Simulation summary

1. Hf2ZrRu3Ge2Si in Amm2: HISS (remark: doubtful: the cell and its end members may not have kept one structure) excess enthalpy over a mechanical mixture of P-62m Hf3Ru3Ge2Si and P-62m Zr3Ru3Ge2Si -0.098 meV per atom